First-principles data

formula	system	method	remark	result
reaction Ru(cymene)(tmm)* → Ru(cyclo[C(CH(CH3)2)CHCHC(CH2)CHCH])(tmm)* + H* on Ru(0001) precovered with 5.0 H per nm²	1.59 nm² cell, cymene: p-cymene, tmm: trimethylenemethane	harmonic transition-state theory on RPBE//rev-vdW-DF2	the search may have missed a lower arrangement of the layer; any barrier to entering the layer is left out; may be too fast, as any rise to the separated fragments isn't counted	log10 of the reactive uptake coefficient at 300 °C, excluding site blocking by the layer -18.0
Sc_Mo point defect in suspended monolayer 2H-MoS₂	-	dielectric-dependent range-separated hybrid r2SCAN	such values missed their lab check	trap level E_t − E_v (-1/-2) 2.34 eV; trap depth E_c − E_t (-1/-2) 0.41 eV; (-1/-2) charge transition level relative to the vacuum level -4.32 eV